Simulation summary

* BMg<sub>2</sub>Ni<sub>6</sub> (Fm-3m): DFT (r2SCAN) density 6.79 g/cm³, cohesive energy 4.40 eV/atom, states at Fermi level 0.778 per eV per atom
* BeO<sub>2</sub>Rb<sub>2</sub> (P2<sub>1</sub>/c): DFT (r2SCAN) density 3.88 g/cm³, cohesive energy 4.13 eV/atom